Computed values

| formula | case | method | remark | result |
|---|---|---|---|---|
| the aqueous cleavage of the Si-O bond of Si(CH3)F2-OSiH3 (a cluster model of a low-k organosilicate) by F⁻ | 3 further explicit waters, etchant at 1 mol/L, associative path | ωB97M-V/C-PCM//B3LYP-D4 | this method missed its lab check | Gibbs free energy of the reactant complex relative to the separated reactants at 25 °C 33.8 kJ/mol; Gibbs energy of activation Δ‡G for TS1 measured from the isolated reactants (formation of the Si-F bond, 25 °C) 34.9 kJ/mol; Gibbs energy of the addition intermediate at 25 °C measured from the isolated reactants 10.0 kJ/mol; Gibbs free energy change from the separated reactants to the product complex at 25 °C 17.2 kJ/mol |
| cleavage of the Ga–As bond by HF in water for the Ga(OH)2(H2O)-AsH2 cluster model of GaAs | pathway with the entering group first bound to the metal, at 1 M etchant with 6 more explicit waters | PBE0-D3(BJ)/SMD//B3LYP-D4 | this method missed its lab check; includes the metal's uptake of water; the metal may hold too few waters | Gibbs free energy of the reactant complex relative to the separated reactants at 25 °C -26.6 kJ/mol; Gibbs energy of activation Δ‡G for TS1 measured from the isolated reactants (formation of the Ga-F bond, 25 °C) 12.9 kJ/mol; Gibbs free energy of the first intermediate (bond intact, new non-water ligand on the metal) relative to the separated reactants at 25 °C -33.4 kJ/mol; free energy at 25 °C of the second activated complex (2 hydrogen transfers) relative to the sum of the individual reactant free energies 34.8 kJ/mol; G(INT2) − G(separated reactants) at 25 °C (bond intact, new non-aqua ligand on the metal) 7.3 kJ/mol; Gibbs free energy change from the separated reactants to the product complex at 25 °C -10.6 kJ/mol |
| oxidative attack of H2O2 on the Si–Ge bond of the Si(OH)F2–GeH3 cluster model of SiGe in water | multistep oxidation in 1 M etchant with 3 extra explicit solvent waters | LC-ωPBE-D3(BJ)/SMD//B3LYP-D4 | this method missed its lab check | Gibbs free energy of the reactant complex relative to the separated reactants at 25 °C 26.7 kJ/mol; Gibbs energy of the addition intermediate at 25 °C measured from the isolated reactants 51.5 kJ/mol; TS2 free energy at 25 °C referenced to infinitely separated reactants (Ge-O bond making, Si-Ge and O-O bond breaking, H transfer) 85.4 kJ/mol; Gibbs free energy change from the separated reactants to the product complex at 25 °C -447.6 kJ/mol |
| Sn-O hydrolysis step in acidic wet etching of SnO2 (modeled by the Sn(OH)F2-OSn(OH)3 cluster) with aqueous H3O⁺ | 3 extra explicit H2O, [etchant] = 1 M, hydrolysis pathway | ωB97M-V/C-PCM//B3LYP-D4 | this method missed its lab check; includes the metal's uptake of water; the metal may hold too few waters; forms with a further bridge, which can be much lower, were left out | Gibbs free energy of the reactant complex relative to the separated reactants at 25 °C -144.1 kJ/mol; transition-state Gibbs energy with respect to the separated reactants (Sn–O scission, 25 °C) -77.4 kJ/mol; Gibbs free energy change from the separated reactants to the product complex at 25 °C -96.2 kJ/mol |
| NH3-assisted aqueous-phase reaction Ge(GeH3)3-GeH3 + H2O (Ge–Ge cleavage, Ge cluster model) | reactants plus 3 explicit H2O, etchant conc. 1 M, direct non-adduct route | ωB97M-V/C-PCM//B3LYP-D4 | this method missed its lab check | Gibbs free energy of the reactant complex relative to the separated reactants at 25 °C 44.8 kJ/mol; Gibbs energy of the first transition state relative to the separated reactants, Ge-O forms, Ge-Ge breaks and 2 H transfers, 25 °C 137.7 kJ/mol; relative Gibbs energy ΔG of the intermediate (bond cleaved, incoming group bound to the central atom, 25 °C, separated reactants as zero) 137.4 kJ/mol; Gibbs free energy of the second transition state (H transfer) relative to the separated reactants at 25 °C 156.4 kJ/mol; Gibbs free energy change from the separated reactants to the product complex at 25 °C 70.8 kJ/mol |
| hydrolytic cleavage of the scandium–oxygen bond of the Sc2O3 model compound Sc(OH)2(H2O)-OSc(OH)2(H2O) by H2O in an aqueous medium | +3 explicit H2O, pure H2O, hydrolysis | LC-ωPBE-D3(BJ)/SMD//B3LYP-D4 | this method missed its lab check; includes the metal's uptake of water; the metal may hold too few waters; forms with a further bridge, which can be much lower, were left out | Gibbs free energy of the reactant complex relative to the separated reactants at 25 °C -60.0 kJ/mol; transition-state Gibbs energy with respect to the separated reactants (Sc–O scission, 25 °C) -26.2 kJ/mol; Gibbs free energy change from the separated reactants to the product complex at 25 °C -36.7 kJ/mol |
| cleavage of the Sc–O bond by HCl in water for the ScCl2(H2O)-OSc(OH)2(H2O) cluster model of Sc2O3 | reactants plus 3 explicit H2O, preformed etchant complex conc. 1 M, incoming group attaches to the metal first | ωB97M-V/SMD//B3LYP-D4 | this method missed its lab check; includes the metal's uptake of water; the metal may hold too few waters; forms with a further bridge, which can be much lower, were left out | Gibbs free energy of the reactant complex relative to the separated reactants at 25 °C -127.3 kJ/mol; Gibbs energy of activation Δ‡G for TS1 measured from the isolated reactants (formation of the Sc-Cl bond, 25 °C) -112.2 kJ/mol; intermediate free energy referenced to the free reactants (bond not yet broken, entering group other than water bonded to the metal, 25 °C) -153.1 kJ/mol; G(TS2) − G(separated reactants) for the Sc–O bond-breaking step at 25 °C -91.0 kJ/mol; Gibbs free energy change from the separated reactants to the product complex at 25 °C -115.9 kJ/mol |
| the aqueous cleavage of the Sn-O bond of Sn(OH)3-OGa(OH)2(H2O) (a cluster model of an oxide of In, Ga, Zn or Sn, such as IGZO or ITO) by H3PO4 | 3 further explicit waters, etchant at 1 mol/L, a path on which the metal first binds the new group | LC-ωPBE-D3(BJ)/SMD//B3LYP-D4 | this method missed its lab check; includes the metal's uptake of water; the metal may hold too few waters; forms with a further bridge, which can be much lower, were left out | Gibbs free energy of the reactant complex relative to the separated reactants at 25 °C -72.5 kJ/mol; Gibbs energy of activation Δ‡G for TS1 measured from the isolated reactants (formation of the Sn-O bond, 25 °C) -49.7 kJ/mol; intermediate free energy referenced to the free reactants (bond not yet broken, entering group other than water bonded to the metal, 25 °C) -108.4 kJ/mol; relative Gibbs energy of TS2 at 25 °C (Sn-O cleavage and 2 H transfers, separated reactants set to zero) -41.4 kJ/mol; Gibbs free energy change from the separated reactants to the product complex at 25 °C -79.3 kJ/mol |